{"compound": "TaNiAl", "space_group": "Amm2", "method": "r²SCAN", "remark": "the magnetic order is undecided", "net magnetic moment [μB/atom]": 0.00}
{"compound": "RbNi3As2", "space_group": "C2/m", "method": "r²SCAN", "net magnetic moment [μB/atom]": 0.00}
{"compound": "La2Ni4AgGe3", "space_group": "P-4m2", "method": "r²SCAN", "net magnetic moment [μB/atom]": 0.00}
{"compound": "Sc12ZrAl3", "space_group": "P4/mmm", "method": "r²SCAN", "net magnetic moment [μB/atom]": 0.14}